Zr solute at the (10-11)[1-210] symmetrical tilt grain boundary in hcp Ru, one impurity atom per 0.66 nm² by RPBE (remark: the same calculation in r2SCAN missed its lab check) → segregation energy from a substitutional site in bulk Ru (negative if bound) (most stable site) -0.55 eV